## MnScHf<sub>3</sub>N<sub>5</sub> (manganese scandium hafnium nitride) (R3m, #160)
r²SCAN results
incompressibility: 228 GPa

## VSbO5 (C2/c)
r2SCAN+rVV10 results
cell volume per atom: 14 A^3/atom